Simulation summary

* amorphous InGaZnO4 of low density (5.24 g/cm³), O atom (bonded to 1 Ga and 2 Zn; 3.39 Å from the defect) at an O vacancy holding one H (charge +1; as H on metal; the missing O was bonded to 2 Ga and 1 Zn; nearest metals Ga at 1.8 Å, Ga at 1.9 Å, Zn at 2.6 Å, Zn at 3.0 Å and Zn at 3.2 Å): HSE06 on r2SCAN geometries (remark: such values missed their lab check; a learned potential made the glass) quadrupole coupling C_Q of ¹⁷O 5.01 MHz